Calculated properties

Crystal, System, Theory, Remark, Result
amorphous HfO2 with 6.7 OH per nm², "surface Hf atom (bonded to 7 O, and to F of the adsorbate; 4.4 Å below the adsorbate-free surface's top heavy atom; one of 2 alike) beside reacted ClF3 (split into ClF (with no bond to the surface) and 2 × F (on Hf)), coverage 0.84 per nm²", PBEsol ΔSCF on r2SCAN+rVV10 geometries, "its lab check passed, but had no case like this; one small patch, and a learned potential made the glass; other products may be lower; less sure for a transition metal in a compound", core-level Hf 4f7/2 binding-energy shift (relative to the substrate's own line) 0.06 eV
amorphous SiO₂ with 4.1 OH groups/nm², "Hf atom (in C12H33HfN4; bonded to 4 N, and to 2 O of the surface) of reacted Hf(NEtMe)4 (turned into C12H33HfN4 (with H from the slab, on O)), coverage 0.69 × 10¹⁴ cm⁻²", PBEsol ΔSCF on r2SCAN+rVV10 geometries, "not checked against measurements; one small patch, and a learned potential made the glass; the surface is metastable, as it has a lower form; other products may be lower; less sure for a transition metal in a compound", core-level Hf 4f7/2 binding-energy shift (relative to Hf bonded to 4 N in gaseous Hf(NEtMe)4) 0.06 eV